hybrid DFT (HSE06) predicts that ZrTe$_5$ (space group Cmcm) has a theoretical gap between filled and empty levels of 0.000 eV. hybrid DFT (HSE06) gives the (100) surface of CaAu$_2$GaAl (space group P4/nmm) (film thickness 8.6 Å) a theoretical band gap of 0.00 eV. r²SCAN+SOC gives a Mn-for-Pt substitution in PtN$_2$ (space group Pa$\bar{3}$) (6.25% Mn doping) a net spin moment of the cell of 3 μB, a largest spin moment on one atom of 3.196 μB and a largest orbital moment on one atom, in size of 0.002 μB. DFT (r2SCAN) predicts that a Fe-for-Mn substitution in CaMnC$_2$O$_6$ (space group R$\bar{3}$) (site fraction 1/4) has a lattice constant a of 4.884 Å, a lattice constant c of 16.18 Å, a mean distance from the doped site to its 6 nearest neighbours of 2.137 Å and a change in volume per atom of -0.733 %. HSEsol gives the (001) surface of V$_{11}$Pt (space group Immm) (film thickness 12.4 Å) a work function of 4.92 eV. BEEF-vdW gives Nb substituting for Ta (site 3 of 3) in HfTa3C3 (space group R3m) (1 in 12) (remark: doubtful: it includes the strain energy of another functional's geometry) a substitution energy of 0.06 eV. DFT (LDA) predicts that monoclinic CoGe (space group C2/m) has a volume of 12.6 Å³ per atom. PET-OMat-S (machine-learned potential) gives Hf4AuSiC2 (space group Amm2) a volume of 16.1 Å³ per atom. DFT (r2SCAN) predicts that HfZr$_2$Co$_3$ (space group P$\bar{3}$m1) (remark: doubtful) has a net moment of 0.48 μB per atom. GLLB-SC predicts that CaBiBS4 (space group C2/m) has a theoretical smallest direct gap of 3.380 eV. As measured, SnS (Pnma) has an ionisation energy of 4.71 eV (single crystal, 300 K, XPS). DFT (r2SCAN) gives a 2D sheet of SnS (space group Cmc2$_1$) (3 monolayers) an ionization potential of 4.80 eV. DFT (r2SCAN) predicts that the (100) surface of WRu4Al3 (space group I4/mmm) (4.2 Å film) (remark: doubtful) has a density of states within about 0.2 eV of the Fermi level of 1.075 states/eV per atom. DFT (r2SCAN) gives Ba$_2$CaLa$_3$Ge$_3$Sn$_3$ (space group C2) a mean distance from Ca to its 7 nearest neighbours of 3.328 Å and a mean distance from Ba to its 7 nearest neighbours of 3.443 Å. optPBE-vdW gives Zr$_3$Pd$_3$GeSi$_2$ (space group Imm2) a hole mass (harmonic mean over directions) of 0.567 m_e and a median energy of the optical transitions of 2.842 eV. DFT (PBEsol) gives Co$_4$NiCu$_2$ (space group R$\bar{3}$m) a bulk modulus of 218 GPa. MACE-MPA-0 (machine-learned potential) predicts that a neutral Pt-site vacancy in PtNi$_4$ (space group I4/m) (nickel-rich, 30 atoms/cell) has a defect formation energy of 1.70 eV. DFT (PBEsol) predicts that the (10$\bar{1}$0) surface of Mg$_5$In (space group R32) (film thickness 7.9 Å) has a surface energy of 0.76 J/m². hybrid DFT (HSE06) gives the (110) surface of Mn$_2$FeGa (space group Fm$\bar{3}$m) (film thickness 6.1 Å) (remark: doubtful: the cells may be in different spin or electronic states, so their differences needn't come from the stated change) a work function of 4.52 eV. HSE06+D3(BJ) predicts that Br substituting for Se (site 3 of 4) in In8Te3Se4S (space group P3m1) (1 in 12) (remark: doubtful) has a net spin moment of the cell of 0.500 μB and a largest spin moment on one atom of 0.026 μB. r²SCAN+D3(BJ) gives the (11-20) surface of ZrTa2NbN4 (space group P-6m2) (7.5 Å film) a work function of 3.99 eV. HSE06@PBE gives the (10$\bar{1}$0) surface of Ga$_6$SbAs$_5$ (space group P31m) (film thickness 6.1 Å) an electron affinity of 4.24 eV. MS-B86bl gives Sr$_2$Pd$_4$SnSb$_3$ (space group P$\bar{4}$m2) a density of states within about 0.4 eV of the Fermi level of 0.472 states/eV per atom. DFT (r2SCAN) predicts that the (010) surface of BaMg$_5$Pt$_2$ (space group Immm) (film thickness 4.1 Å) has a surface energy of 0.80 J/m². DFT (r2SCAN) predicts that a K-for-Ba substitution in Ba$_2$TiSnO$_6$ (space group Fm$\bar{3}$m) (site fraction 1/8) has a lattice constant a of 8.115 Å, a mean distance from the doped site to its 12 nearest neighbours of 2.892 Å and a change in volume per atom of -0.332 %.